Simulation summary

Formula  Space group  Case  Theory  Remark  Result
ZrPtSe2Te2  P3m1  neutral vacant Zr site (Va_Zr) (next to 6 Se), pure-element reservoirs, 36-atom supercell  MACE-MPA-0 (machine-learned potential)  doubtful: it includes the strain energy of another functional's geometry  E_form 5.34 eV
Cd8La2LiZn  Pmm2  -  PBEsol  -  E_form -0.24 eV per atom